| crystal | case | theory | remark | E_vert(-1 → -2) − EV in 4H-SiC [eV] | structural relaxation energy after vertical charging, q = -1 to q = -2 [eV] | E_vert(-2 → -1) − EV in 4H-SiC [eV] | structural relaxation energy after vertical charging, q = -2 to q = -1 [eV] | ΔQ (-1/-2) [amu^½ Å] |
|---|---|---|---|---|---|---|---|---|
| V_C near the SiO2/4H-SiC(1-100) interface | 2.0 Å inside the 4H-SiC as measured from interface 1, site with 4 bonds to Si | hybrid DFT (HSE06) | one site in one model; a metastable level; this method missed its lab check; includes rebonding | 3.69 | 0.81 | 2.25 | 0.63 | 3.7 |